Simulation summary

Crystal & Space group & Case & Method & Remark & Electron affinity (EA) [eV] \\
\hline
InAsO$_4$ (110) surface & I4$_1$/amd, No. 141 & film 9.7 angstroms in thickness & GGA-PBEsol & - & 6.11 \\
ordered PbSe$_{0.75}$Te$_{0.25}$ (100) surface & P2$_1$/m, No. 11 & film 10.1 angstroms in thickness & r²SCAN & doubtful: the cells may differ in a second way, such as a distortion that only some of them made, so their differences needn't come from the stated change & 3.41 \\
ordered ZnS$_{0.25}$Se$_{0.75}$ (010) surface & Cm, No. 8 & film 3.9 angstroms in thickness & BEEF-vdW & - & 3.67 \\
orthorhombic LuFeO3 & Pnma & (100) surface, 11.0 Å film & HSE06 & - & 3.67 \\
Li$_4$SrBi$_2$ (11$\bar{2}$0) surface & R$\bar{3}$m, No. 166 & film 11.9 angstroms in thickness & HSE06 & - & 3.09 \\
Tl2RuCl2Br4 & C2/m & (001) surface, 17.5 Å film & HSE06 & doubtful: this k-mesh is coarse for a metal & 5.37 \\
CsAu$_2$P (010) surface & Cmcm, No. 63 & film 7.2 angstroms in thickness & HSE12s & - & 1.73 \\
GeSi4 & I41/amd & (001) surface, 13.7 Å film, hydrogen-capped & LAK & - & 3.64 \\
BaAuSbTe$_3$ (010) surface & P2$_1$/m, No. 11 & film 8.9 angstroms in thickness & vdW-DF2 & - & 3.92 \\
ordered In$_{0.2}$Ga$_{0.8}$As$_{0.4}$Sb$_{0.6}$ (11$\bar{2}$0) surface & R3m, No. 160 & film 4.3 angstroms in thickness & GGA-PBEsol & - & 3.85 \\
CuPdBiSe3 & P212121 & (001) surface, 20.0 Å film & HSE06 & - & 4.21 \\
BaSiSe$_3$ (001) surface & C2/m, No. 12 & film 5.3 angstroms in thickness & vdW-DF3-opt1 & - & 2.79 \\
Cs2MgCl4 & I4/mmm & (100) surface, 10.1 Å film & HSE06 & - & 1.15 \\
Sn3Ge2Si & Cm & (010) surface, 8.6 Å film, hydrogen-capped & LDA & - & 3.82 \\
GeO$_2$ (010) surface & Pna2$_1$, No. 33 & film 14.3 angstroms in thickness & r²SCAN+rVV10 & - & 5.31 \\
BaZrPd2Sb2 & P-3m1 & (11-20) surface, 9.1 Å film & HSE06 & - & 3.44 \\